DFT results

Ir at the Al position in cubic RhAl (space group No. 221) (chemical potentials bounded by the elemental phases or spontaneous vacancy formation, competing compounds not considered) was studied in PBEsol on r²SCAN geometries (remark: not checked against measurements), where its heat of solution of bulk iridium at the Rh-rich limit equals 1.10 eV and its heat of solution of bulk iridium at the Al-rich limit equals 3.03 eV.